In2AsP [P-4m2, No. 115]
functional: Boltzmann equation in r2SCAN+rVV10
ratio of the best direction's lattice thermal conductivity to the worst's at 300 K by the Boltzmann equation in r2SCAN: 1.07
lattice thermal conductivity in its worst direction at 300 K by the Boltzmann equation in r2SCAN: 36.00 W/(m K)
mean width of the phonons, as a share of their frequency, in r2SCAN with dispersion forces at 300 K: 0.8 %
mean lattice thermal conductivity at 300 K by the Boltzmann equation in r2SCAN: 37.78 W/(m K)

luzonite-type GaIn3As4 [P-43m, No. 215]
functional: Boltzmann equation in r2SCAN+rVV10
ratio of the best direction's lattice thermal conductivity to the worst's at 300 K by the Boltzmann equation in r2SCAN: 1.00
lattice thermal conductivity in its worst direction at 300 K by the Boltzmann equation in r2SCAN: 18.07 W/(m K)
mean width of the phonons, as a share of their frequency, in r2SCAN with dispersion forces at 300 K: 1.0 %
mean lattice thermal conductivity at 300 K by the Boltzmann equation in r2SCAN: 18.07 W/(m K)
expt.: Ga0.25In0.75As (alloy, F-43m): thermal conductivity 0.08 W/(cm K) (polycrystal, 300 K)

double perovskite IrSm2LiO6
functional: Boltzmann equation in r2SCAN
remark: without scattering by spins
ratio of the best direction's lattice thermal conductivity to the worst's at 300 K by the Boltzmann equation in r2SCAN: 1.31
lattice thermal conductivity in its worst direction at 300 K by the Boltzmann equation in r2SCAN: 3.36 W/(m K)
mean lattice thermal conductivity in r2SCAN at 300 K: 3.86 W/(m K)

Sn8RbCs15Br12Cl36 [Pmm2, No. 25], temperature: 300
functional: Boltzmann equation in r2SCAN
ratio of the best direction's lattice thermal conductivity to the worst's at 300 K by the Boltzmann equation in r2SCAN: 1.17
mean width of the phonons, as a share of their frequency, at 300 K by the Boltzmann equation in r2SCAN: 7.97 %

Y5Ru2O12 [C2/m]
functional: Boltzmann equation in r2SCAN
remark: without scattering by spins
ratio of the best direction's lattice thermal conductivity to the worst's at 300 K by the Boltzmann equation in r2SCAN: 1.66
lattice thermal conductivity in its worst direction at 300 K by the Boltzmann equation in r2SCAN: 8.17 W/(m K)
mean lattice thermal conductivity at 300 K by the Boltzmann equation in r2SCAN: 10.48 W/(m K)

Al2AuCsTe4 [C2/c, No. 15], temperature: 300
functional: Boltzmann equation in r2SCAN
ratio of the best direction's lattice thermal conductivity to the worst's at 300 K by the Boltzmann equation in r2SCAN: 1.35
mean width of the phonons, as a share of their frequency, in r2SCAN at 300 K: 6.6 %
share of the lattice thermal conductivity that is tunnelling between modes in r2SCAN at 300 K: 70 %

CrScMgS4 [Imma, No. 74]
functional: Boltzmann equation in r2SCAN
remark: without scattering by spins
ratio of the best direction's lattice thermal conductivity to the worst's at 300 K by the Boltzmann equation in r2SCAN: 1.07
lattice thermal conductivity in its worst direction at 300 K by the Boltzmann equation in r2SCAN: 13.09 W/(m K)
mean lattice thermal conductivity in r2SCAN at 300 K: 13.4 W/(m K)

Tb4FeCr3O12 [P2/m]
functional: Boltzmann equation in r2SCAN+rVV10
remark: without scattering by spins
ratio of the best direction's lattice thermal conductivity to the worst's at 300 K by the Boltzmann equation in r2SCAN: 1.65
lattice thermal conductivity in its worst direction at 300 K by the Boltzmann equation in r2SCAN: 9.11 W/(m K)
mean lattice thermal conductivity in r2SCAN with dispersion forces at 300 K: 11.7 W/(m K)

Al4MgSiP6 [I2_12_12_1, No. 24]
functional: Boltzmann equation in r2SCAN
ratio of the best direction's lattice thermal conductivity to the worst's at 300 K by the Boltzmann equation in r2SCAN: 1.43
lattice thermal conductivity in its worst direction at 300 K by the Boltzmann equation in r2SCAN: 32.76 W/(m K)
mean width of the phonons, as a share of their frequency, at 300 K by the Boltzmann equation in r2SCAN: 0.35 %
mean lattice thermal conductivity in r2SCAN at 300 K: 41.2 W/(m K)

PtPbSe3 [Cmcm, No. 63]
functional: Boltzmann equation in r2SCAN+rVV10
remark: without scattering by electrons; metallic, and in good metals electrons carry most of the heat; the lattice part leaves out scattering by electrons, so may be too high
ratio of the best direction's lattice thermal conductivity to the worst's at 300 K by the Boltzmann equation in r2SCAN: 5.28
lattice thermal conductivity in its worst direction at 300 K by the Boltzmann equation in r2SCAN: 1.07 W/(m K)
mean lattice thermal conductivity at 300 K by the Boltzmann equation in r2SCAN: 2.83 W/(m K)

DyKTe2 [R-3m, No. 166]
functional: Boltzmann equation in r2SCAN+rVV10
ratio of the best direction's lattice thermal conductivity to the worst's at 300 K by the Boltzmann equation in r2SCAN: 1.84
lattice thermal conductivity in its worst direction at 300 K by the Boltzmann equation in r2SCAN: 1.98 W/(m K)
mean width of the phonons, as a share of their frequency, in r2SCAN with dispersion forces at 300 K: 1.4 %
mean lattice thermal conductivity at 300 K by the Boltzmann equation in r2SCAN: 3.10 W/(m K)

VMg3S4 [P6_3/mmc, No. 194]
functional: Boltzmann equation in r2SCAN+rVV10
remark: without scattering by spins
ratio of the best direction's lattice thermal conductivity to the worst's at 300 K by the Boltzmann equation in r2SCAN: 1.46
lattice thermal conductivity in its worst direction at 300 K by the Boltzmann equation in r2SCAN: 6.82 W/(m K)
mean lattice thermal conductivity in r2SCAN with dispersion forces at 300 K: 7.9 W/(m K)